First-principles data

AuAg5Zn6 (space group Cmmm); DFT-PBEsol; B0: 120 GPa
CaRu2O6 (space group P-31m); DFT-PBEsol; B0: 104 GPa
Cd4I5Br3 (space group Pm); PET-OMAD-S+D3(BJ) (machine-learned potential); B0: 24 GPa
In2Al3P4Sb (space group Cm); DFT-PBEsol; B0: 71 GPa
PdPtGe2 (space group No. 31); PET-OMAD-S (machine-learned potential); B0: 147 GPa
Ca4YSe5 (space group I4/m); SevenNet-0 (machine-learned potential); B0: 53 GPa
Ti5S4 (space group No. 87); DFT-PBEsol; B0: 105 GPa
Mo2VC2 (space group No. 166); PET-OMat-S (machine-learned potential); B0: 262 GPa
Pd3VTi4 (space group No. 123); DFT-PBEsol; B0: 167 GPa
InAl2P2Sb (space group Imm2); PET-OMat-S (machine-learned potential); B0: 61 GPa
YIrZn (space group Cmcm); DFT-PBEsol; B0: 130 GPa
Bi3CuO6 (space group No. 10); MACE-MPA-0+D3(BJ) (machine-learned potential); B0: 98 GPa